Calculated properties

Q: What does r²SCAN give for the (0001) face of rhombohedral RuY6O12 [R-3]?
A: The surface energy is 0.84 J/m².

Q: What does r²SCAN+U give for the (100) face of cubic Sc2MnO4 [Fd-3m]?
A: The surface energy is 1.33 J/m².

Q: What does r²SCAN give for the (01-12) face of rhombohedral NbSn2AsP6O24 [R3] (remark: may be polar)?
A: The surface energy is 0.99 J/m².

Task: estimate the r²SCAN+rVV10 result for the (010) surface of Nb2SeF14 [P21/c].
Answer: surface energy 0.13 J/m²

Q: What does r²SCAN give for the (10-17) face of rhombohedral ordered NaI0.2Cl0.8 [R-3m]?
A: The surface energy is 0.18 J/m².

Task: estimate the r²SCAN result for the (121) surface of Cu5As2 [Ibam] (remark: perhaps lowered by a distortion).
Answer: surface energy 0.51 J/m²

Q: What does r²SCAN give for the (001) face of orthorhombic CaKI3 [Cmcm]?
A: The surface energy is 0.19 J/m².

Task: estimate the r²SCAN result for the (10-10) face of hexagonal Zn6Ba2Ge3 [P-62m].
Answer: surface energy 0.60 J/m²

Task: estimate the r²SCAN result for the (211) face of tetragonal Al8Fe4Dy [I4/mmm].
Answer: surface energy 1.90 J/m²

Task: estimate the r²SCAN result for the (100) face of orthorhombic InCd2AgS4 [Pmn2_1].
Answer: surface energy 0.43 J/m²

Task: estimate the r²SCAN+rVV10 result for the (211) surface of Ce3HgO [Pm-3m].
Answer: surface energy 1.20 J/m²

Q: What does r²SCAN+rVV10 give for the (100) face of tetragonal AlInNa2Te4 [I-4]?
A: The surface energy is 0.44 J/m².

Q: What does r²SCAN give for the (10-10) face of hexagonal Bi2RuZr6 [P-62m]?
A: The surface energy is 1.25 J/m².

Task: estimate the r²SCAN result for the (201) surface of Zr2ZnGa2 [P4/mbm].
Answer: surface energy 1.62 J/m²

Task: estimate the r²SCAN result for the (001) face of triclinic SrBa3Sb2O9 [P-1].
Answer: surface energy 0.95 J/m²

Task: estimate the r²SCAN result for the (100) face of antiperovskite PbCa3O [Pm-3m] (remark: may be polar).
Answer: surface energy 1.03 J/m²

Q: What does r²SCAN+rVV10 give for the (100) face of rock-salt InSb?
A: The surface energy is 0.50 J/m².

Q: What does r²SCAN give for the (100) surface of Ba2CuScO4 [P4/mmm]?
A: The surface energy is 0.96 J/m².

Task: estimate the r²SCAN result for the (110) surface of SrCoGe2O6 [C2/c].
Answer: surface energy 0.82 J/m²

Task: estimate the GGA-PBEsol result for the (105) face of tetragonal Pt2Pd3 [I4/mmm].
Answer: surface energy 1.78 J/m²

Task: estimate the r²SCAN result for the (331) face of cubic In2Sr6O [Fm-3m].
Answer: surface energy 0.52 J/m²

Q: What does r²SCAN give for the (001) face of tetragonal AgIr4Sc5 [P4/mmm]?
A: The surface energy is 1.22 J/m².

Q: What does r²SCAN give for the (20-21) face of hexagonal GaTa3C2 [P6_3/mmc]?
A: The surface energy is 2.33 J/m².

Task: estimate the r²SCAN result for the (301) face of tetragonal Pd8Te [I4/mmm].
Answer: surface energy 1.25 J/m²

Task: estimate the r²SCAN result for the (11-20) face of hexagonal GaBaGe [P6_3/mmc].
Answer: surface energy 0.69 J/m²

Q: What does r²SCAN give for the (110) face of cubic Al12Sr8O24TeSe [P-43m]?
A: The surface energy is 1.21 J/m².

Task: estimate the r²SCAN+rVV10 result for the (210) face of cubic CuRh2Ti [Fm-3m].
Answer: surface energy 2.57 J/m²

Task: estimate the r²SCAN result for the (10-10) face of WC-type MoC.
Answer: surface energy 3.10 J/m²

Task: estimate the r²SCAN result for the (110) face of orthorhombic Fe2ScBC [Cmcm].
Answer: surface energy 2.57 J/m²

Q: What does r²SCAN+rVV10 give for the (10-17) face of rhombohedral GdCaO2 [R-3m]?
A: The surface energy is 1.03 J/m².

Q: What does RPBE give for the (111) surface of Pd4GeSb [Pnma]?
A: The surface energy is 0.71 J/m².

Task: estimate the GGA-PBEsol result for the (101) surface of Zr4TaAl3 [I4/mcm].
Answer: surface energy 2.02 J/m²